Computed values

At the r²SCAN level, the (11-23) surface of Nd3BiO6 (space group R-3) shows a surface formation energy of 0.90 J/m². At the r²SCAN level, CaPt3Cu2 (space group P6/mmm, No. 191) shows a density ρ of 12.32 g/cm^3, a decomposition energy (negative if stable) of 34 meV atom⁻¹, a crystal binding energy relative to isolated atoms of 5.05 eV per atom and an electronic DOS g(EF) of 0.46 per eV per atom. At the r²SCAN level, Ba4PdO6 (space group R-3c, No. 167) shows a shear elastic modulus of 40 GPa and a Young modulus of 103 GPa. According to r²SCAN, Fe6Zn2C (space group Fm-3m, No. 225) has an average volume per atom of 11.5 Å^3/atom.